ScZrIr2Ga4 [#38] by r2SCAN → second-order elastic constant C11 157 GPa, second-order elastic constant C12 146 GPa, second-order elastic constant C13 97.4 GPa, second-order elastic constant C22 234 GPa, second-order elastic constant C23 108 GPa, second-order elastic constant C33 251 GPa
TlBe2PuF8 [#148] by r2SCAN → magnetic moment per atom 0.4 μB/atom
Y2IrZn [#225] by r2SCAN → cell volume per atom 21 Å³/atom
YAuSe2 [#113] by r2SCAN → valence-band hole effective mass within the ab plane 0.72 m0, effective hole mass along the crystallographic c axis 0.58 m0
LaNi2Ga [#166] by r2SCAN → abs(C_Q) for Ni 22.0 MHz, highest ν_NQR(Ni) 11.0 MHz, EFG V_zz (Ga) 11.3 ×10²¹ V/m², η_Q(Ga) 0.00, abs(C_Q) for Ga 46.8 MHz, highest ν_NQR(Ga) 23.4 MHz
C16H24Mn2N2O10 [#2] by r²SCAN+rVV10 → occupation n_2p per C atom 2.5, band center ε_2p − E_VBM of occupied C states -6.82 eV, occupation n_2p per O atom 4.7, band center ε_2p − E_VBM of occupied O states -5.10 eV
LiCa2NS [#123] by HSE06 → calculated E_g 2.1 eV
C12H10BrNO [#2] by r²SCAN+rVV10 → energy spacing of the two uppermost valence bands 0.00 eV
Hf2ZrAuN [#123] by r2SCAN → Hf–N nearest-neighbor distance 2.19 Å, Zr–N nearest-neighbor distance 2.22 Å, Zr–Au nearest-neighbor distance 3.10 Å
PtSiS [#198] by HSE06 → calculated E_g 1.9 eV
Rb3KNa2Br6 [#12] by HSE06 → calculated min. direct gap 5.39 eV, calculated band gap in the presence of spin-orbit coupling 5.22 eV, calculated SOC-corrected minimum direct gap 5.22 eV
ZnCoAl4O8 [F-43m] by r²SCAN+U → occupation n_3d per Zn atom 9.9, band center ε_3d − E_VBM of occupied Zn states -4.61 eV, occupation n_3d per Co atom 7.2, band center ε_3d − E_VBM of occupied Co states -2.19 eV, occupation n_3p per Al atom 0.7, band center ε_3p − E_VBM of occupied Al states -4.57 eV
Pd2VSe3 [#11] by r²SCAN+rVV10 → DOS at the Fermi level 0.60 per eV per atom
C2H8Ag2ClN5O3S2 [#2] by r²SCAN+rVV10 → conduction-band effective mass 16.00 m0
NiMn5S8 [#216] by r2SCAN → mean Bader basin volume V_Bader of Ni 13.4 Å^3, mean Bader basin volume V_Bader of Mn 10.5 Å^3, mean Bader basin volume V_Bader of S 22.9 Å^3
Ba2LuS3Br [P4/nmm] by HSE06 → calculated E_g 3.3 eV
Na3SbS3 (sodium thioantimonite) [#198] by r2SCAN → ∂E_g/∂p -22.6 meV/GPa, calculated change in band gap per unit volumetric strain 0.57 eV, calculated change in the smallest direct energy gap per unit volumetric strain 0.91 eV, bulk modulus of elasticity 25.1 GPa
LaMgSn6 [#123] by r2SCAN → spectral reflectance R(λ) at 450 nm 73 %, spectral reflectance R(λ) at 550 nm 79 %, spectral reflectance R(λ) at 633 nm 81 %, spectral reflectance R(λ) at 650 nm 81 %
C14H10CuN2O11Sr [P-1] by r²SCAN+rVV10 → hull distance 158 meV atom⁻¹, cohesive energy (E_coh) 5.34 eV/atom, mass density 2.39 g/cc
La2Zr2O7 (lanthanum zirconate) [#12] by r2SCAN → average Bader charge of La 2.18 e, average Bader charge of Zr 2.58 e, average Bader charge of O -1.36 e
BaCrSn2F8 [#2] by r²SCAN+U+rVV10 → second-order elastic constant C45 -4.8 GPa, second-order elastic constant C46 -5.7 GPa, second-order elastic constant C56 3.4 GPa
GaSnSe3 [#36] by r²SCAN+rVV10 → absorptive part of the interband relative permittivity at 3 eV 6.9, absorptive part of the interband relative permittivity at 5 eV 13
Mg3Fe4V6O24 [#2] by r²SCAN+U → electron effective mass in a direction tilted 20 degrees from the perpendicular to the ab plane 16 m0, conduction-band effective mass at 20° from the a axis 36 m0
Ba2Cu3ZnGe4 [#115] by r2SCAN → absorptive part of the interband relative permittivity at 0.5 eV 54, absorptive part of the interband relative permittivity at 0.75 eV 30, absorptive part of the interband relative permittivity at 1 eV 23, absorptive part of the interband relative permittivity at 1.25 eV 17, absorptive part of the interband relative permittivity at 1.5 eV 13, absorptive part of the interband relative permittivity at 2 eV 8.6
Cu5ZnIn2 [#123] by r2SCAN → unscreened Drude plasma energy 8.70 eV, lowest-energy plasmon 12.85 eV, quasi-static Q_LSPR (−ε_1/ε_2) at 633 nm 0.02, absorptance averaged over the solar spectrum in the opaque limit 25 %, luminous transmittance of a 10 nm thick film 26 %, width of the hyperbolic frequency range 0.00 eV
FeCo6Si3 [P21/m] by r2SCAN → EFG V_zz (Fe) 2.70 ×10²¹ V/m², η_Q(Fe) 0.11
SrSn2Se4 [#23] by r²SCAN+rVV10 → occupation n_5s per Sn atom 1.6, band center ε_5s − E_VBM of occupied Sn states -6.73 eV, occupation n_5p per Sn atom 1.9, occupation n_4p per Se atom 4.7, band center ε_4p − E_VBM of occupied Se states -2.46 eV
C10H14MgN4O8 [#2] by r²SCAN+rVV10 shifted to the HSE06 gap → photon energy at which the direct absorption coefficient reaches 1 μm⁻¹ 4.82 eV, calculated energy difference ΔE (absorption onset minus band gap) 0.05 eV, photon energy at which the direct absorption coefficient reaches 10 μm⁻¹ 5.56 eV, direct contribution to the absorption coefficient at 589 nm 0.00 per μm, ideal PCE at 0.5 μm absorber thickness (direct transitions only) 0.0 %
YHf2Sn [Cmcm] by r2SCAN → incompressibility 85 GPa
Ca2Au4SnGe3 [#115] by r2SCAN → ħω_p 5.11 eV, √⟨v_F²⟩ 7.75 ×10⁵ m/s, interconnect figure of merit ρλ 15.3 ×10⁻¹⁶ Ω m², lowest Drude plasma frequency 5.02 eV, ħω_p (max) 5.15 eV, figure of merit ρλ along the optimal transport axis 14.7 ×10⁻¹⁶ Ω m²
Na2LiNp3Se6 [#12] by r²SCAN+rVV10 shifted to the HSE06 gap → calculated energy difference ΔE (absorption onset minus band gap) 0.33 eV, photon energy at which the direct absorption coefficient reaches 10 μm⁻¹ 1.86 eV, direct contribution to the absorption coefficient at 589 nm 18 per μm, ideal PCE at 0.5 μm absorber thickness (direct transitions only) 22.5 %
Rb2BaNp2S7 [I4/mmm] by r²SCAN+rVV10 → magnetic moment per atom 0.0 μB/atom